Computed values

amorphous InGaZnO4 quenched at 270 K/ps, O atom (bonded to 1 In, 1 Ga and 2 Zn; to 2 In, 1 Ga and 1 Zn without the defect; 3.87 Å from the defect) at interstitial H (charge +1; as a hydroxyl; nearest metals Zn at 2.4 Å, Zn at 2.5 Å, Zn at 2.6 Å, Ga at 2.6 Å and In at 2.6 Å); LAK on r2SCAN geometries (remark: such values missed their lab check; a learned potential made the glass; the sign means little, as η is near 1); ¹⁷O quadrupole coupling constant (C_Q): -2.50 MHz